DFT results

Compound  Space group  System  Method  Remark  Result
BaSi6N8  Imm2, #44  -  r2SCAN  -  calculated energy band gap 3.78 eV
orthorhombic dicobalt silicide  -  (100)-oriented surface  r2SCAN  -  surface energy γ 2.34 J/m^2
Rb6O2Te  Fm-3m, #225  -  HSE06  -  calculated direct band gap 0.56 eV; calculated E_g (with SOC) 0.55 eV
HfTiAs  Pnma, #62  -  r2SCAN  -  enthalpy of formation -1.00 eV atom⁻¹
Cu2SiSeS2  Imm2, #44  -  r2SCAN  -  enthalpy of formation -0.49 eV atom⁻¹
In2SiTe  I-42d  -  r2SCAN+rVV10  -  compression modulus 48 GPa
SmTl  P4/mmm, #123  -  r2SCAN+rVV10  4f moments left out; the magnetic order is undecided  largest local moment 0.20 Bohr magnetons; magnetization 0.00 T; unsigned degree of spin polarisation at E_F 0.00 %; ferromagnetic stabilization energy relative to the lowest competing magnetic order -2 meV per magnetic atom
Mn2B3  Cmcm  -  r2SCAN+DMFT at 600 K with a fixed double counting, paramagnetic  -  paramagnetic DMFT band gap 0.0 eV; largest single-axis instantaneous local moment from dynamical mean-field theory 2.30 Bohr magnetons; largest screened local moment along one axis from paramagnetic DMFT 1.39 Bohr magnetons
CsNbSBr4  C2, #5  -  r2SCAN+rVV10  -  shear modulus 8 GPa; Young's modulus E 21 GPa
magnesium metaborate (MgB2O4)  C2/c, #15  -  r2SCAN+rVV10  -  shear modulus 108 GPa; Young's modulus E 269 GPa
LaRhPt3B  P6/mmm, #191  -  r2SCAN  -  enthalpy of formation -0.75 eV atom⁻¹
P4O7Se  P-1, #2  (11-1)-oriented surface  r2SCAN+D4  -  surface energy γ 0.16 J/m^2
Li3SeF  Pm-3m, #221  -  AFQMC on cohesion (against r2SCAN)  -  auxiliary-field quantum Monte Carlo correction to the cohesive energy 0.08 eV atom⁻¹
HfTaV4  F-43m, #216  -  r2SCAN  the magnetic order is undecided  largest local moment 0.30 Bohr magnetons; magnetization 0.24 T; unsigned degree of spin polarisation at E_F 56 %; ferromagnetic stabilization energy relative to the lowest competing magnetic order 1 meV per magnetic atom
NiGeO2  P21, #4  (10-1)-oriented surface  r2SCAN+U  -  ionization potential 5.34 eV
LuRuGe2  Pbam, #55  -  r2SCAN  -  compression modulus 140 GPa